Simulation summary

Cu2AuInS4 in I-42m; r²SCAN; hyperbolic window width 0.00 eV; average imaginary part of the interband relative permittivity (800–2500 nm) 13
orthorhombic Ta2NiS5 in #63; r²SCAN+rVV10; ε′(633 nm) 12; imaginary part of the dielectric function at 633 nm 10
cubic Fe2AlSi in #225; r²SCAN; minimum iron–aluminum bond distance d_min 2.40 Å; minimum iron–silicon bond distance d_min 2.40 Å
monoclinic V2Ni3Pd4 in #12; r²SCAN; Drude plasma frequency 2.37 eV; Fermi velocity v_F (rms) 1.83 ×10⁵ m/s; ρ_0 × λ 17.6 ×10⁻¹⁶ Ω m²; lowest plasma frequency ω_p 1.97 eV; largest intraband plasma frequency 2.97 eV; ρλ along the most favorable axis 11.6 ×10⁻¹⁶ Ω m²
monoclinic Pd5Pt2 in #12; r²SCAN; modulus of rigidity 58.1 GPa; modulus of elasticity in tension 159 GPa; ν 0.37; volumetric mass density 14.5 g/cc; inverse volume compressibility 202 GPa; universal anisotropy index (5G_V/G_R + K_V/K_R − 6) 1.5
Ca3Pd2Au in Cmmm; r²SCAN; σ_abs/V for a small spherical nanoparticle in water at λ = 400–700 nm 39 μm²/μm³; σ_abs/V for a small spherical nanoparticle in water at λ = 700–1350 nm 3.6 μm²/μm³
TlCuHgS2 in P2/c; HSE; calculated E_g^dir 1.64 eV; calculated band gap including spin-orbit coupling 0.86 eV; calculated direct gap E_g,dir with spin-orbit coupling included 1.57 eV
rhombohedral SnSbAsSe in #160; r²SCAN+rVV10; minimum antimony–arsenic bond distance d_min 2.67 Å; minimum tin–selenium bond distance d_min 2.71 Å